DFT results

- BaAs (space group P-6m2), on the lattice of BaSb: SG4 (remark: without LO-TO splitting) highest phonon wavenumber at q = 0 (without LO–TO splitting) 178 cm⁻¹
- rock-salt CaO (space group Fm-3m): TPSSh theoretical band gap 4.7 eV; vs lab value: band gap = 6.9 eV (direct, from optical data)
- Al4PAs3 (space group Pmm2), -4.5% uniaxial strain along [001]: LDA strain energy 9.973 meV/atom, applied uniaxial stress (σ > 0 for tension) -3.038 GPa
- VAl (space group Cmcm): r²SCAN mean atomic volume 14 Å³/atom